Calculated properties

Calculations on Ba2NiCu3Si2 (P3m1) with MACE-MPA-0 (machine-learned potential) yield a lowest Γ-point phonon frequency excluding acoustic modes (imaginary reported as negative) of 31.43 1/cm. Calculations on Pb2Ti2O5 (Pmmm) with MACE-MPA-0 (machine-learned potential) yield a lowest Γ-point phonon frequency excluding acoustic modes (imaginary reported as negative) of -105.0 1/cm. With PET-OMAD-S (machine-learned potential), we obtain for K2Ba2SbBi (P4mm) a lowest Γ-point phonon frequency excluding acoustic modes (imaginary reported as negative) of -26.38 1/cm. Calculations on NaAg3HfO4 (P-43m) with MACE-MPA-0 (machine-learned potential) yield a lowest Γ-point phonon frequency excluding acoustic modes (imaginary reported as negative) of -54.15 1/cm. Calculations on C2N4O4S3 (C2/c) (at 3 GPa) with PET-OMAD-S+D3(BJ) (machine-learned potential) yield a lowest Γ-point phonon frequency excluding acoustic modes (imaginary reported as negative) of 58.96 1/cm. With PET-OMat-S (machine-learned potential), we obtain for MgCd4S3Se2 (C2/m) a lowest Γ-point phonon frequency excluding acoustic modes (imaginary reported as negative) of 53.43 1/cm. Calculations on Ir3Ag2Cu2 (I4mm) with SevenNet-l3i5 (machine-learned potential) yield a lowest Γ-point phonon frequency excluding acoustic modes (imaginary reported as negative) of 38.09 1/cm. Calculations on ZrAlFe2Ir2Ga2 (P-4m2) with MACE-MPA-0 (machine-learned potential) yield a lowest Γ-point phonon frequency excluding acoustic modes (imaginary reported as negative) of 77.60 1/cm. Calculations on CrCu2ZnN (P4/mmm) with DFT-r2SCAN (remark: doubtful) yield a lowest Γ-point phonon frequency excluding acoustic modes (imaginary reported as negative) of 79.42 1/cm. Calculations on BaSr4Mg (Amm2) with PET-OMat-S (machine-learned potential) yield a lowest Γ-point phonon frequency excluding acoustic modes (imaginary reported as negative) of 38.31 1/cm. Calculations on Zr3ZnN2 (P63/mmc) with PET-MAD-S 1.6 (machine-learned potential) yield a lowest Γ-point phonon frequency excluding acoustic modes (imaginary reported as negative) of 46.95 1/cm. With MACE-MPA-0 (machine-learned potential), we obtain for ZrTa2Ti3Ge2Si (Amm2) a lowest Γ-point phonon frequency excluding acoustic modes (imaginary reported as negative) of 91.83 1/cm. Calculations on Fe7Ni (I4/mmm) with DFT-PBEsol yield a lowest Γ-point phonon frequency excluding acoustic modes (imaginary reported as negative) of 188.3 1/cm. With SevenNet-0+D3(BJ) (machine-learned potential), we obtain for Ag2MnWO6 (R3) a lowest Γ-point phonon frequency excluding acoustic modes (imaginary reported as negative) of 75.95 1/cm. With PET-OMat-S (machine-learned potential), we obtain for CaAgGe (P63/mmc) a lowest Γ-point phonon frequency excluding acoustic modes (imaginary reported as negative) of -41.46 1/cm. With DFT-PBEsol, we obtain for YLuLa2O6 (P-3m1) a lowest Γ-point phonon frequency excluding acoustic modes (imaginary reported as negative) of -43.94 1/cm, a photon energy at which the absorption coefficient reaches 10 μm⁻¹ of 4.302 eV, an optical reflectance for 589 nm light of 15.36 %, an optical constant n at 589 nm of 2.289, an absorption index k at 589 nm of 0.017 and an optical constant n at 193 nm of 2.252. With DFT-PBEsol, we obtain for SrPb2Te3 (Immm) a lowest Γ-point phonon frequency excluding acoustic modes (imaginary reported as negative) of 36.02 1/cm, a mean clamped-ion dielectric constant of 15.77 and a mean long-wavelength refractive index of 3.972. Calculations on HgInAsS (R3m) with DFT-PBEsol yield a lowest Γ-point phonon frequency excluding acoustic modes (imaginary reported as negative) of 27.98 1/cm. With DFT-r2SCAN, we obtain for UBC (Cmcm) a lowest Γ-point phonon frequency excluding acoustic modes (imaginary reported as negative) of 129.2 1/cm. With MACE-MPA-0 (machine-learned potential), we obtain for Ta4Co7Ag (R-3m) a lowest Γ-point phonon frequency excluding acoustic modes (imaginary reported as negative) of 44.35 1/cm. Calculations on Ag7Al (Pmmm) with PET-OMAD-S (machine-learned potential) yield a lowest Γ-point phonon frequency excluding acoustic modes (imaginary reported as negative) of 60.12 1/cm. Calculations on In3PAs2 (Immm) with MACE-MPA-0 (machine-learned potential) yield a lowest Γ-point phonon frequency excluding acoustic modes (imaginary reported as negative) of 48.73 1/cm. With rev-vdW-DF2, we obtain for CaNb2In4 (I4/mmm) a lowest Γ-point phonon frequency excluding acoustic modes (imaginary reported as negative) of 59.24 1/cm. With MACE-MPA-0 (machine-learned potential), we obtain for Cd3Hg2Se2Te3 (Cm) a lowest Γ-point phonon frequency excluding acoustic modes (imaginary reported as negative) of 19.23 1/cm. With MACE-MPA-0 (machine-learned potential), we obtain for Ti7Pb4 (R-3m) a lowest Γ-point phonon frequency excluding acoustic modes (imaginary reported as negative) of -68.64 1/cm. Calculations on Pd2CuGa (P4/mmm) (-0.8% equibiaxial strain in (001)) with DFT-r2SCAN yield a lowest Γ-point phonon frequency excluding acoustic modes (imaginary reported as negative) of 114.7 1/cm. With DFT-PBEsol, we obtain for CaAs4 (P21/c) a lowest Γ-point phonon frequency excluding acoustic modes (imaginary reported as negative) of 40.16 1/cm. With DFT-r2SCAN, we obtain for Co2FePd (P4/nmm) a lowest Γ-point phonon frequency excluding acoustic modes (imaginary reported as negative) of 91.03 1/cm. Calculations on Nb2V2B3 (C2/m) with DFT-HSE06 yield a lowest Γ-point phonon frequency excluding acoustic modes (imaginary reported as negative) of 180.9 1/cm. With GFN1-xTB (tight binding), we obtain for Al3PAs2 (I-4m2) a lowest Γ-point phonon frequency excluding acoustic modes (imaginary reported as negative) of 62.66 1/cm. Calculations on ScNbBi (I4/mmm) with PET-OMAD-S (machine-learned potential) yield a lowest Γ-point phonon frequency excluding acoustic modes (imaginary reported as negative) of 70.73 1/cm. With DFT-PBEsol, we obtain for Ti3V2N4 (C2/m) a lowest Γ-point phonon frequency excluding acoustic modes (imaginary reported as negative) of 191.2 1/cm.